- neodymium nickel bromide NdNiBr (space group P-3m1): r2SCAN+rVV10 lattice thermal conductivity in r2SCAN with dispersion forces at 300 K in the best direction 4.9 W/(m K)
- SiTeS (space group P2_1/c): r2SCAN+D4 lattice thermal conductivity in r2SCAN with dispersion forces at 300 K in the best direction 3.1 W/(m K)